rhombohedral In4Ga3Sb7 (space group R3, rhombohedral), Vac_Ga× center, 28-atom cell, from the pure elements | HSE06 (remark: doubtful: it includes the strain energy of another functional's geometry) | formation energy 3.05 eV